Simulation summary

Compound  Symmetry  Functional  Largest persistent d-electron local moment in the paramagnet [μ_B]  Largest instantaneous d-shell magnetic moment [μ_B]
monoclinic VCrSe₄ (vanadium chromium selenide)  P2/m, no. 10  PBEsol+DMFT  2.851  3.168
orthorhombic Mn₂PtB₂ (manganese platinum boride)  Cmmm, no. 65  PBEsol+DMFT  2.607  3.043